According to PBEsol, Cd1 Cu2 O4 Sn1 (P-3m1) (at 16 GPa) has a (V − V_0)/V_0 of -12.03 %.
At the r2SCAN level, Hg1 S2 Zn1 (P3m1) (at 2 GPa) shows a (V − V_0)/V_0 of -2.843 %.
According to PBE, Al3 Cu3 Ir2 (P-6m2) (at 8 GPa) has a (V − V_0)/V_0 of -4.593 %.
According to r2SCAN, HfMoCN (P-6) (at 4 GPa) has a (V − V_0)/V_0 of -1.458 %.
According to PBE, Cu3Ag3Sn2 (P4mm) (at 2.5 GPa) has a (V − V_0)/V_0 of -2.733 %.
At the PBEsol level, Al1 As1 Ga1 Sb1 (P3m1) (at 2 GPa) shows a (V − V_0)/V_0 of -3.051 %.
According to PBEsol, Sc2Ni2SnTe (R3m) (at 9 GPa) has a (V − V_0)/V_0 of -6.892 %.
At the PBE level, LaTaP2Cl2 (R-3m) (at 6 GPa) shows a (V − V_0)/V_0 of -9.269 %.